First-principles data

crystal, symmetry, theory, result
Y3Mg2RhIr2In, Amm2, r²SCAN, (ρλ)_max (worst transport axis) 23.1 ×10⁻¹⁶ Ω m²
orthorhombic CaAg2Sn, Pmmn, r²SCAN, (ρλ)_max (worst transport axis) 43.6 ×10⁻¹⁶ Ω m²
monoclinic Ca2La3Sn4, P2_1/c, r²SCAN, (ρλ)_max (worst transport axis) 126 ×10⁻¹⁶ Ω m²; spin polarisation of the current 74 %
monoclinic Ag5SiTe6, C2/m, r2SCAN+rVV10, (ρλ)_max (worst transport axis) 24.8 ×10⁻¹⁶ Ω m²
orthorhombic Rh2Zn5, Pbam, r²SCAN, (ρλ)_max (worst transport axis) 32.5 ×10⁻¹⁶ Ω m²
orthorhombic RuCuZnGa, Pmmm, r²SCAN, (ρλ)_max (worst transport axis) 14.7 ×10⁻¹⁶ Ω m²
MgZn2Ga, Cmcm, r²SCAN, (ρλ)_max (worst transport axis) 22.5 ×10⁻¹⁶ Ω m²
tetragonal La5SbS4, I4/mmm, r2SCAN+rVV10, (ρλ)_max (worst transport axis) 23.6 ×10⁻¹⁶ Ω m²
hexagonal YbB2, P6/mmm, r²SCAN, (ρλ)_max (worst transport axis) 12.2 ×10⁻¹⁶ Ω m²
La5AgAu4, P4/mmm, r²SCAN, (ρλ)_max (worst transport axis) 15.0 ×10⁻¹⁶ Ω m²
rhombohedral V3Ru3Si2, R3m, r²SCAN, (ρλ)_max (worst transport axis) 32.2 ×10⁻¹⁶ Ω m²; spin polarisation of the current -47 %
tetragonal YCu8Al4, I4/mmm, r²SCAN, (ρλ)_max (worst transport axis) 14.3 ×10⁻¹⁶ Ω m²
rhombohedral BaIr12B6, R-3m, r²SCAN, (ρλ)_max (worst transport axis) 16.9 ×10⁻¹⁶ Ω m²
triclinic Ti4Ta2WMo2, P-1, r²SCAN, (ρλ)_max (worst transport axis) 13.8 ×10⁻¹⁶ Ω m²
rhombohedral Rb12Au6O, R-3, r²SCAN, (ρλ)_max (worst transport axis) 71.3 ×10⁻¹⁶ Ω m²
Sr2PdAu7, P-4m2, r²SCAN, (ρλ)_max (worst transport axis) 27.7 ×10⁻¹⁶ Ω m²
trigonal K3Na2ZnF9, P-3m1, r²SCAN, (ρλ)_max (worst transport axis) 264 ×10⁻¹⁶ Ω m²; spin polarisation of the current -100 %
orthorhombic Zr2Ir5Al, Pbam, r²SCAN, (ρλ)_max (worst transport axis) 28.0 ×10⁻¹⁶ Ω m²
orthorhombic Pt6Cu5Ge, Cmmm, r²SCAN, (ρλ)_max (worst transport axis) 12.0 ×10⁻¹⁶ Ω m²
monoclinic Cu3Au2Be2, C2/m, r²SCAN, (ρλ)_max (worst transport axis) 13.7 ×10⁻¹⁶ Ω m²
monoclinic Zn7Ga3, C2/m, r²SCAN, (ρλ)_max (worst transport axis) 15.5 ×10⁻¹⁶ Ω m²
orthorhombic BaCa6Mg6, Immm, r²SCAN, (ρλ)_max (worst transport axis) 21.7 ×10⁻¹⁶ Ω m²
Mn3B, Cmcm, r²SCAN, (ρλ)_max (worst transport axis) 46.6 ×10⁻¹⁶ Ω m²
orthorhombic LaIrZn3, Cmcm, r²SCAN, (ρλ)_max (worst transport axis) 23.1 ×10⁻¹⁶ Ω m²
monoclinic Hf3Pd2Zn4, C2/m, r²SCAN, (ρλ)_max (worst transport axis) 21.1 ×10⁻¹⁶ Ω m²
monoclinic V2Pd6Au, C2/m, r²SCAN, (ρλ)_max (worst transport axis) 34.2 ×10⁻¹⁶ Ω m²
tetragonal La2Pt3GaGe4, P-4m2, r²SCAN, (ρλ)_max (worst transport axis) 34.4 ×10⁻¹⁶ Ω m²
tetragonal V3Ru2Rh, P4/mmm, r²SCAN, (ρλ)_max (worst transport axis) 10.5 ×10⁻¹⁶ Ω m²; spin polarisation of the current 30 %
tetragonal BaSr2Mg3, P4/mmm, r²SCAN, (ρλ)_max (worst transport axis) 25.9 ×10⁻¹⁶ Ω m²
orthorhombic BaPd3AsP, Cmcm, r²SCAN, (ρλ)_max (worst transport axis) 42.5 ×10⁻¹⁶ Ω m²
tetragonal La2Pd3SnGe4, P-4m2, r²SCAN, (ρλ)_max (worst transport axis) 84.6 ×10⁻¹⁶ Ω m²
orthorhombic YMg4Rh, Pmma, r²SCAN, (ρλ)_max (worst transport axis) 29.4 ×10⁻¹⁶ Ω m²